Computed values

compound; space group; theory; result
BaSrGeO4; Pnma; DFT-r2SCAN; "density 5.46 g/cm³; cohesive energy 5.46 eV/atom"
SrLaMnSbO6; Pc; r2SCAN+U; "density 6.25 g/cm³; energy above competing phases -23 meV/atom"
NiAs-type TiAs; #194; DFT-r2SCAN; "density 5.78 g/cm³; energy above competing phases 7 meV/atom; cohesive energy 4.83 eV/atom; states at Fermi level 0.80 per eV per atom"
Cs2Au; #166; r2SCAN+rVV10; "density 3.97 g/cm³; energy above competing phases 51 meV/atom; cohesive energy 1.96 eV/atom; states at Fermi level 0.73 per eV per atom"